Calculated properties

Formula; Symmetry; System; Theory; Remark; Result
bare TiN(100); -; "reaction W(CO)6 → W(CO)5* + CO* at a full inhibitor layer of butanethiol (bound by BuSH → C4H9S* + ½ H2; 5.6 per nm²), less one molecule per cell,, 1.78 nm² cell"; rev-vdW-DF2//r²SCAN+rVV10; "not checked against measurements; an unconfirmed saddle; the reference layer relaxed to a lower form"; "apparent activation energy relative to the separated reactants 2.69 eV; shift of the transition-state energy by the inhibitor, inhibited less uninhibited surface, each at its best site 3.29 eV"
GaAs (gallium arsenide); -; barium on the gallium site (Ba_Ga); DD-RSH-CAM; -; "nearest-neighbour Ba–As distance, charge state +1 2.96 Å; displacement of Ba from the lattice site in charge state +1 1.28 Å; nearest-neighbour Ba–As distance, charge state 0 2.93 Å; displacement of Ba from the lattice site in charge state 0 1.18 Å; nearest-neighbour Ba–As distance, charge state -1 2.88 Å; displacement of Ba from the lattice site in charge state -1 1.10 Å"
wurtzite GaN co-doped with Zn (8.33% of cation sites) and Sn (8.33% of cation sites); -; zero pressure, one Ga40Zn4Sn4N48 SQS, single-domain state; r²SCAN+rVV10; not checked against measurements; "e33 0.92 C m⁻²; e31 -0.49 C m⁻²; e15 -0.33 C m⁻²; thin-film piezoelectric stress constant e31,f (clamped) -0.73 C m⁻²"
amorphous Al2O3 surface bearing 7.2 OH groups per nm²; -; reaction O-H* + TiCl4 → O-TiCl3* + HCl, cell footprint 1.11 nm²; r²SCAN+rVV10; "this method missed its lab check on barriers; one patch of a glass that a learned potential made; other bonds change too; the slab has a lower form"; "barrier height measured from the adsorbed state 0.49 eV; apparent activation energy relative to the separated reactants -1.10 eV"
orthorhombic Rh8Zn5B4; Cmmm; geometry optimized at the r²SCAN level, axis convention c < a < b; r²SCAN + Boltzmann transport with a constant mean free path; "this method missed its lab check; so anisotropic that a polycrystal's value can lie far from the mean"; "normal Hall coefficient at 295 K (low field along a, negative for n-type conduction) 3.31 ×10⁻¹⁰ m³/C; initial slope dρ_H/dB of the ordinary Hall resistivity for B ∥ b at 295 K (negative if electron-like) 2.05 ×10⁻¹⁰ m³/C; R_H (ordinary, B → 0, B ∥ c, T = 295 K, negative if electron-like) -0.233 ×10⁻¹⁰ m³/C; orientation-averaged normal Hall coefficient at 295 K (low field, negative for n-type conduction) 1.71 ×10⁻¹⁰ m³/C"
Sc(MeCp)2 adsorbed on Al/Sc-terminated Al3Sc(111); -; -; rev-vdW-DF2; this method missed its lab check; formation energy with Sc(s), CH4(g) and H2(g) as reference states 8.93 eV
perovskite SrTiO3 with 4 Ca for Sr in 8 formula units; -; one quasi-random cell, (001) film at +3% biaxial strain, space group Pm; r²SCAN+rVV10; "not checked against measurements; the perovskite cell's tilts and polarity may come from its cation order; for one orientation of the dopants"; strain energy E_strain relative to the zero-stress cell 60.8 meV per formula unit
Si (silicon); -; nitrogen–carbon defect pair (N_i–C_i), charge 0, spin 1/2, about Cs symmetry, nucleus: N with 3 Si at 1.72 to 1.77 Å, part of the defect, 2.56 Å from the atom with the most spin; PBEsol on HSE06 geometries; -; "isotropic hyperfine parameter A_iso of ¹⁴N -0.67 MHz; dipolar hyperfine coupling T of ¹⁴N (A∥ = A_iso + 2T) 0.12 MHz; e²Qq/h (¹⁴N) -1.64 MHz; atomic spin population (Voronoi partitioning) 0.000 electrons"